With RPBE-D3//r²SCAN+rVV10, we obtain for HCl adsorbed on H-terminated Si(110), with one H on each top Si atom (coverage 0.80 per nm², intact) (remark: not checked against measurements) a binding energy to the surface (negative if bound) of -0.15 eV.